orthorhombic Ba2SiO4 [Pnma]
functional: DFT (r2SCAN)
ε_∞ (r2SCAN): 3.35

wolframite InNbO4
functional: DFT (r2SCAN)
ε_∞ (r2SCAN): 4.84

triclinic Rb4Sr2ZrNbO7N [P1]
functional: DFT (r2SCAN)
ε_∞ (r2SCAN): 3.68

orthorhombic ZnIn2GeN4 [Pmn2_1]
functional: DFT (r2SCAN)
ε_∞ (r2SCAN): 6.71

SiS2 [C2/c]
functional: DFT (r2SCAN)
ε_∞ (r2SCAN): 4.29

monoclinic ordered AgGa0.5Al0.5O2 [Pc]
functional: DFT (r2SCAN)
ε_∞ (r2SCAN): 4.14

scheelite-type CaMoO4 [I41/a]
functional: DFT (r2SCAN)
ε_∞ (r2SCAN): 3.75

cubic Cu6GeMoS8 [F-43m]
functional: DFT (r2SCAN)
ε_∞ (r2SCAN): 17.92

AgInSi2As4 [I-4]
functional: DFT (r2SCAN)
ε_∞ (r2SCAN): 13.74

monoclinic Ca2AlAsO6 [P2_1/c]
functional: DFT (r2SCAN)
ε_∞ (r2SCAN): 3.71

hexagonal BaTa2O6 [P6_3/mcm]
functional: DFT (r2SCAN)
ε_∞ (r2SCAN): 3.70

orthorhombic PbO [Pnma]
functional: DFT (r2SCAN)
ε_∞ (r2SCAN): 5.97

orthorhombic LiHg2GaS4 [Pmn2_1]
functional: DFT (r2SCAN)
ε_∞ (r2SCAN): 6.12

monoclinic Lu4MgAl6O16 [C2/m]
functional: DFT (r2SCAN)
ε_∞ (r2SCAN): 3.19

rhombohedral BeB2O4 [R-3]
functional: DFT (r2SCAN)
ε_∞ (r2SCAN): 2.91

NiAs-type MgSe [P63/mmc]
functional: DFT (r2SCAN)
ε_∞ (r2SCAN): 5.86
lab value: MgSe (rock salt, Fm-3m): electronic permittivity 5.9